Simulation summary

crystal; space group; method; result
orthorhombic Li2O2; Immm, #71; DFT (r2SCAN); "magnitude of the O quadrupole coupling constant 19.1 MHz; highest O NQR frequency 5.73 MHz"
monoclinic KScNpCl6; C2/c, #15; r2SCAN+U; "magnitude of the Sc quadrupole coupling constant 18.7 MHz; highest Sc NQR frequency 4.01 MHz"